Calculated properties

At the PBEsol level, CsRb2TcO4 (#82) (remark: without LO-TO splitting) shows a highest phonon wavenumber at q = 0 (without LO–TO splitting) of 785 cm-1.

At the PBEsol level, LaIr2Al2 (I4/mmm) shows a calculated energy gap of 0.00 eV.

At the r2SCAN level, AgCu8 (#162) (uniaxial [1-100] strain of +1%) shows an average Poisson strain of -0.306 %.

According to PBEsol, Ti2NiZn5 (#139) ((110)-plane biaxial strain: -0.5%) has an atomic volume of 13.6 A^3/atom.

According to LDA, NaMoIn2F6 (Fm-3m) has a net spin moment of 0.30 μB per atom.

At the LDA level, Zr2MoC2 (#187) (same cell size and shape as Ti2MoC2) shows a DOS near EF (about ±0.2 eV) of 0.308 states/eV per atom.

At the HSE06+D3(BJ) level, C24Cl16N2 (#14) shows a calculated energy gap of 2.09 eV.

According to HSE06, Mg5RhCu (#123) has an E_f of -0.19 eV/atom.